DFT results

Task: estimate the LAK on r²SCAN geometries result for a Ga atom (bonded to 5 O at 1.83 to 2.14 Å) in amorphous gallium zinc oxide with an atomic Ga:Zn ratio of 5:1 (defect-free, melt-quenched sample 7) (remark: such values missed their lab check; a learned potential made the glass).
Answer: nuclear quadrupole coupling constant C_Q of ⁷¹Ga -17.5 MHz

Task: estimate the LAK on r²SCAN geometries result for a Ga atom (bonded to 4 O; to 5 O without the defect; 2.25 Å from the defect) at an O vacancy (charge +2; the missing O was bonded to 2 In and 2 Ga; nearest metals In at 2.0 Å, Ga at 2.3 Å, Ga at 2.4 Å, In at 2.5 Å and In at 3.5 Å) in amorphous indium gallium oxide with an atomic In:Ga ratio of 1:2 (remark: such values missed their lab check; a learned potential made the glass).
Answer: nuclear quadrupole coupling constant C_Q of ⁷¹Ga -23.2 MHz

Task: estimate the LAK on r²SCAN geometries result for a Ga atom (bonded to 4 O at 1.82 to 1.88 Å) in amorphous indium gallium oxide with an atomic In:Ga ratio of 1:1 (defect-free, melt-quenched sample 5) (remark: such values missed their lab check; a learned potential made the glass).
Answer: nuclear quadrupole coupling constant C_Q of ⁷¹Ga 34.1 MHz

Q: What does HSE06 on r²SCAN geometries give for a Ga atom (bonded to 5 O; 3.66 Å from the defect) at an O vacancy (charge +2; the missing O was bonded to 2 In and 1 Zn; nearest metals In at 2.3 Å, Zn at 2.6 Å, Zn at 2.8 Å, In at 2.9 Å and Zn at 3.2 Å) in amorphous indium gallium zinc oxide with an atomic ratio of In:Ga:Zn = 2:1:2 (remark: such values missed their lab check; a learned potential made the glass)?
A: The nuclear quadrupole coupling constant C_Q of ⁷¹Ga is -23.5 MHz.

Q: What does DFT (r2SCAN) give for a Ga atom (bonded to 4 O; 2.84 Å from the defect) at an O vacancy (charge +2; the missing O was bonded to 3 Ga; nearest metals Ga at 2.4 Å, Ga at 2.7 Å, Ga at 2.8 Å, Ga at 3.0 Å and Ga at 3.0 Å) in Ga₂O₃ in the amorphous state (remark: such values missed their lab check; a learned potential made the glass)?
A: The nuclear quadrupole coupling constant C_Q of ⁷¹Ga is 22.2 MHz and the asymmetry ηQ of the quadrupole coupling tensor is 0.65.

Task: estimate the LAK on r²SCAN geometries result for a Ga atom (bonded to 5 O at 1.84 to 2.25 Å) in amorphous gallium zinc oxide with an atomic Ga:Zn ratio of 2:1 (defect-free, melt-quenched sample 4) (remark: such values missed their lab check; a learned potential made the glass).
Answer: nuclear quadrupole coupling constant C_Q of ⁷¹Ga -9.6 MHz

Q: What does LAK on r²SCAN geometries give for a Ga atom (bonded to 4 O; 3.03 Å from the defect) at an O vacancy holding two H (charge +2; as one H on metal and a hydroxyl; the missing O was bonded to 1 Ga and 3 Zn; nearest metals Zn at 1.7 Å, Zn at 2.0 Å, Zn at 2.9 Å, Ga at 3.0 Å and Zn at 3.1 Å) in amorphous Ga-Zn oxide (Ga:Zn = 1:2) (remark: such values missed their lab check; a learned potential made the glass; includes a lasting rearrangement of the glass)?
A: The nuclear quadrupole coupling constant C_Q of ⁷¹Ga is 16.4 MHz.

Q: What does LAK on r²SCAN geometries give for a Ga atom (bonded to 4 O; 2.28 Å from the defect) at an O vacancy holding one H (charge -1; as H on metal; the missing O was bonded to 2 In and 1 Ga; nearest metals In at 1.6 Å, Ga at 2.4 Å, In at 2.4 Å, Ga at 2.8 Å and Zn at 3.1 Å) in amorphous In-Ga-Zn oxide (In:Ga:Zn = 2:3:1) (remark: such values missed their lab check; a learned potential made the glass; metals trap two of the electrons, and in HSE06 such forms are almost never as stable as charge +1; the sign means little, as η is near 1)?
A: The nuclear quadrupole coupling constant C_Q of ⁷¹Ga is -11.1 MHz.

Q: What does DFT (r2SCAN) give for a Ga atom (bonded to 4 O; 3.13 Å from the defect) at an O vacancy holding one H (charge +1; as H on metal; the missing O was bonded to 2 Ga; nearest metals Ga at 1.8 Å, Ga at 2.4 Å, Zn at 2.7 Å, Ga at 2.9 Å and Zn at 3.0 Å) in amorphous indium gallium zinc oxide with an atomic ratio of In:Ga:Zn = 1:4:1 (remark: such values missed their lab check; a learned potential made the glass)?
A: The nuclear quadrupole coupling constant C_Q of ⁷¹Ga is -22.8 MHz and the asymmetry ηQ of the quadrupole coupling tensor is 0.21.

Q: What does DFT (r2SCAN) give for a Ga atom (bonded to 5 O; 3.67 Å from the defect) at an O vacancy (charge 0; the missing O was bonded to 3 Ga; nearest metals Ga at 1.5 Å, Ga at 2.0 Å, Ga at 2.1 Å, In at 3.5 Å and Ga at 3.7 Å) in amorphous indium gallium oxide with an atomic In:Ga ratio of 1:5 (remark: such values missed their lab check; a learned potential made the glass)?
A: The nuclear quadrupole coupling constant C_Q of ⁷¹Ga is 15.4 MHz and the asymmetry ηQ of the quadrupole coupling tensor is 0.89.

Task: estimate the HSE06 on r²SCAN geometries result for a Ga atom (bonded to 4 O; 2.92 Å from the defect) at interstitial H (charge +1; as a hydroxyl; nearest metals Zn at 2.3 Å, Ga at 2.6 Å, Ga at 2.6 Å, Zn at 2.6 Å and Zn at 2.7 Å) in amorphous Ga-Zn oxide (Ga:Zn = 1:1) (remark: such values missed their lab check; a learned potential made the glass).
Answer: nuclear quadrupole coupling constant C_Q of ⁷¹Ga 10.4 MHz

Task: estimate the HSE06 on r²SCAN geometries result for a Ga atom (bonded to 4 O; 2.44 Å from the defect) at interstitial H (charge +1; as a hydroxyl; nearest metals Ga at 2.4 Å, In at 2.6 Å, Ga at 2.7 Å, Zn at 2.9 Å and Ga at 3.2 Å) in amorphous indium gallium zinc oxide with an atomic ratio of In:Ga:Zn = 1:3:2 (remark: such values missed their lab check; a learned potential made the glass).
Answer: nuclear quadrupole coupling constant C_Q of ⁷¹Ga -18.3 MHz

Task: estimate the LAK on r²SCAN geometries result for a Ga atom (bonded to 4 O and 1 H; to 4 O without the defect; 1.86 Å from the defect) at interstitial H (charge -1; as H on metal; nearest metals Zn at 1.6 Å, Ga at 1.9 Å, Ga at 3.0 Å, Ga at 3.1 Å and Ga at 3.2 Å) in amorphous indium gallium zinc oxide with an atomic ratio of In:Ga:Zn = 1:2:1 (remark: such values missed their lab check; a learned potential made the glass; usually not the lowest form at this charge).
Answer: nuclear quadrupole coupling constant C_Q of ⁷¹Ga 17.2 MHz

Task: estimate the LAK on r²SCAN geometries result for a Ga atom (bonded to 4 O; 2.37 Å from the defect) at interstitial H (charge -1; as a hydroxyl; nearest metals Ga at 2.3 Å, Ga at 2.4 Å, In at 2.8 Å, In at 2.8 Å and Zn at 2.9 Å) in amorphous indium gallium zinc oxide with an atomic ratio of In:Ga:Zn = 1:1:2 (remark: such values missed their lab check; a learned potential made the glass; it may ionize in a larger cell; metals trap two of the electrons, and in HSE06 such forms are almost never as stable as charge +1; includes a lasting rearrangement of the glass; the sign means little, as η is near 1).
Answer: nuclear quadrupole coupling constant C_Q of ⁷¹Ga -11.4 MHz

Task: estimate the LAK on r²SCAN geometries result for a Ga atom (bonded to 6 O; 3.54 Å from the defect) at an O vacancy with one H 2.6 Å away (charge -1; as H on metal; the missing O was bonded to 1 In, 1 Ga and 1 Zn; the metals nearest to the vacant site are In at 1.5 Å, Ga at 1.6 Å, Ga at 2.6 Å, Ga at 3.5 Å and Ga at 3.6 Å) in InGaZnO₄ in the amorphous state (remark: such values missed their lab check; a learned potential made the glass; the structure isn't a minimum in HSE06; metals trap two of the electrons, and in HSE06 such forms are almost never as stable as charge +1).
Answer: nuclear quadrupole coupling constant C_Q of ⁷¹Ga 6.8 MHz

Q: What does LAK on r²SCAN geometries give for a Ga atom (bonded to 4 O; 3.00 Å from the defect) at interstitial H (charge -1; as H on metal; nearest metals Zn at 1.8 Å, In at 1.9 Å, Ga at 2.6 Å, Ga at 3.0 Å and In at 3.0 Å) in amorphous In-Ga-Zn oxide (In:Ga:Zn = 3:2:1) (remark: such values missed their lab check; a learned potential made the glass; usually not the lowest form at this charge)?
A: The nuclear quadrupole coupling constant C_Q of ⁷¹Ga is -8.6 MHz.

Task: estimate the LAK on r²SCAN geometries result for a Ga atom (bonded to 5 O; 2.45 Å from the defect) at an O vacancy holding one H (charge +1; as H on metal; the missing O was bonded to 3 In and 1 Ga; nearest metals In at 2.1 Å, In at 2.1 Å, Ga at 2.4 Å, In at 2.6 Å and In at 3.6 Å) in amorphous indium gallium oxide with an atomic In:Ga ratio of 3:1 (remark: such values missed their lab check; a learned potential made the glass).
Answer: nuclear quadrupole coupling constant C_Q of ⁷¹Ga 38.3 MHz

Q: What does HSE06 on r²SCAN geometries give for a Ga atom (bonded to 5 O; 3.18 Å from the defect) at an O vacancy (charge +2; the missing O was bonded to 2 In and 1 Ga; nearest metals In at 2.2 Å, In at 2.2 Å, Ga at 2.9 Å, In at 3.1 Å and Ga at 3.2 Å) in amorphous indium gallium oxide with an atomic In:Ga ratio of 2:1 (remark: such values missed their lab check; a learned potential made the glass)?
A: The nuclear quadrupole coupling constant C_Q of ⁷¹Ga is -10.0 MHz.

Task: estimate the DFT (r2SCAN) result for a Ga atom (bonded to 4 O; 2.80 Å from the defect) at an O vacancy holding two H (charge 0; as two H on metals; the missing O was bonded to 1 Ga and 3 Zn; nearest metals Ga at 1.6 Å, Zn at 2.1 Å, Zn at 2.2 Å, Zn at 3.0 Å and Zn at 3.5 Å) in amorphous gallium zinc oxide with an atomic Ga:Zn ratio of 1:5 (remark: such values missed their lab check; a learned potential made the glass; includes a lasting rearrangement of the glass).
Answer: nuclear quadrupole coupling constant C_Q of ⁷¹Ga -18.0 MHz and asymmetry ηQ of the quadrupole coupling tensor 0.26

Q: What does LAK on r²SCAN geometries give for a Ga atom (bonded to 4 O; 3.65 Å from the defect) at an O vacancy holding two H (charge 0; as two H on metals; the missing O was bonded to 1 In and 2 Zn; nearest metals Zn at 2.0 Å, In at 2.0 Å, Zn at 2.3 Å, In at 3.2 Å and Ga at 3.5 Å) in amorphous indium gallium zinc oxide with an atomic ratio of In:Ga:Zn = 3:1:2 (remark: such values missed their lab check; a learned potential made the glass)?
A: The nuclear quadrupole coupling constant C_Q of ⁷¹Ga is 13.4 MHz.

Q: What does HSE06 on r²SCAN geometries give for a Ga atom (with a share of the trapped electrons; neighbours O at 1.99, 2.05, 2.06 and 2.18 Å; nearest metal Ga at 2.64 Å; 1.58 Å from the defect) at an O vacancy with one H 2.1 Å away (charge -1; as H on metal; the missing O was bonded to 2 Ga and 1 Zn; the metals nearest to the vacant site are Ga at 1.6 Å, Zn at 1.9 Å, Ga at 1.9 Å, Ga at 2.7 Å and Zn at 3.4 Å) in amorphous indium gallium zinc oxide with an atomic ratio of In:Ga:Zn = 2:1:1 (remark: such values missed their lab check; a learned potential made the glass; it may ionize in a larger cell; metals trap two of the electrons, and in HSE06 such forms are almost never as stable as charge +1)?
A: The nuclear quadrupole coupling constant C_Q of ⁷¹Ga is -15.9 MHz and the asymmetry ηQ of the quadrupole coupling tensor is 0.50.